Calculated properties

Crystal  Symmetry  System  Theory  Remark  Result
In-Zn-O in the amorphous phase (In:Zn at. ratio 1:2)  -  In atom (neighbours O at 2.06, 2.08, 2.17, 2.20 and 2.22 Å; nearest metal Zn at 2.91 Å; 3.12 Å from the defect) at interstitial H (charge 0; as H on metal; nearest metals Zn at 1.8 Å, Zn at 1.8 Å, In at 3.0 Å, In at 3.1 Å and Zn at 3.2 Å)  HSE06 on r²SCAN geometries  a learned potential made the glass; the structure isn't a minimum in HSE06; this form is never the stable one in HSE06  net s spin on the atom (in its PAW sphere) -0.001 electrons; net p spin on the atom (in its PAW sphere) -0.001 electrons; net d spin on the atom (in its PAW sphere) 0.000 electrons
gas-phase bond cleavage of the NbS cation yielding Nb + S⁺  -  -  ωB97M-V//ωB97X-D3(BJ)  not checked against measurements  dissociation energy at 0 K 8.43 eV
gas-phase fragmentation of the HfCl2Br⁻ anion to Br⁻ and neutral HfCl2  -  -  ωB97M-V//ωB97X-D3(BJ)  not checked against measurements  dissociation energy at 0 K 2.40 eV
the gas-phase dissociation (CF3CO)2O → CF3CO2 + CF3CO  -  parent molecule: trifluoroacetic anhydride  PBE0-D3(BJ)//ωB97X-D3(BJ)  not checked against measurements  bond dissociation energy at 0 K 3.71 eV
H_i in a-InGaZnO4  -  in charge state -1, bonded as H–O(Zn)2(In) with O–Zn 2.01, 2.08 Å and O–In 2.44 Å, next O 2.2 Å from H  DFT (r2SCAN)  a learned potential made the glass; this method's wavenumbers just missed their lab check  harmonic O-H stretch wavenumber 3518 cm-1; O-H bond length 0.979 Å; Bader charge of H 0.61 e
antiparallel bilayer of GaSe-type AlS on H-MoTe2 sliding from AbA BaaB to AbA CbbC stacking  -  stacking listed bottom to top, anions in uppercase, layers strained to a common in-plane lattice constant  optB86b-vdW  not checked against measurements; sensitive to the choice of valence shells  interlayer binding energy (in AbA BaaB stacking) 21.49 meV/Å²; sliding barrier (out of AbA BaaB stacking) 20.07 meV per unit cell; sliding barrier per area (out of AbA BaaB stacking) 1.849 meV/Å²; sliding barrier (out of AbA CbbC stacking) 6.41 meV per unit cell; peak interlayer shear stress (out of AbA BaaB stacking) 384 MPa
C  Fd-3m  F on C's site, in the growth that favours it most, with chemical potentials relative to the elements of -2.54 eV for F and 0.12 eV for C  r²SCAN with HSE06 band edges  not checked against measurements  formation energy with Fermi level at valence band top (charge 0) 9.38 eV; formation energy with Fermi level at valence band top (charge -1) 13.01 eV; formation energy with Fermi level in mid gap 9.38 eV
amorphous SiO2 with 4.1 OH/nm²  -  reaction [C2H3O2]* + Mo(PhEt)2 → [C2H3O2]Mo(PhEt)* + PhEt (Mo(PhEt)2 = bis(ethylbenzene)molybdenum) at a full inhibitor layer of acetic acid (bound by AcOH + OH* → C2H3O2* + H2O; 3.4 per nm²), less one molecule per cell,, 10 Pa gas pressure, 1.45 nm² cell  transition-state theory on rev-vdW-DF2//r²SCAN+rVV10  not checked against measurements; a structure isn't fully relaxed; from a constrained structure, not a true saddle; one patch of a glass that a learned potential made; the constraint may raise the top; the products lie above the transition state; the separated products may be too high; the slab has a lower form; with estimated vibrations  log10 of the net rate per site in s⁻¹, ignoring competing reactions (150 °C) -17.0; log10 of the net rate per site in s⁻¹, ignoring competing reactions (250 °C) -13.6; log10 of the net rate per site in s⁻¹, ignoring competing reactions (350 °C) -11.4
bare Cu(111)  -  reaction HfCl4 → HfCl3* + Cl* at a full inhibitor layer of (dimethylamino)dimethyl(octyl)silane (bound by SiMe2(nOct)(NMe2) → SiC12H28N* + ½ H2; 1.3 per nm²), less one molecule per cell,, 1.48 nm² cell  optB88-vdW//r²SCAN+rVV10  not checked against measurements  transition-state energy (relative to the separated reactants) -1.13 eV; activation barrier (from the adsorbed state) 0.23 eV; shift of the transition-state energy by the inhibitor (inhibited less uninhibited surface, each at its best site) -0.43 eV; reaction energy (from the separated reactants to the adsorbed products) -1.14 eV
unimolecular decomposition of SiH3O(g) to SiH3(g) and O(g)  -  parent molecule: siloxy radical  ωB97M-V//ωB97X-D3(BJ)  not checked against measurements  bond dissociation energy at 0 K 4.66 eV
the reaction Ta(HI)N* → TaN* + HI* on N-terminated ε-TaN(10-11)  -  -  harmonic transition-state theory on RPBE//rev-vdW-DF2  the saddle is mainly another motion than the bond's breaking; further bonds break past the saddle  log10 of the forward rate constant in s⁻¹ (200 °C) 8.1; log10 of the forward rate constant in s⁻¹ (300 °C) 8.9; log10 of the forward rate constant in s⁻¹ (400 °C) 9.6; log10 of the backward rate constant in s⁻¹ (300 °C, per site at unit coverages) 7.0
orthorhombic TiSi2  No. 70  Au_Ti defect, Δμi ≤ 0 and vacancy E_f ≥ 0 as the only bounds on the rich limits, no limits from other compounds  DFT (r2SCAN)  not checked against measurements  solution energy (Ti-rich, Au from bulk Au) 3.23 eV; solution energy (Si-rich, Au from bulk Au) 1.64 eV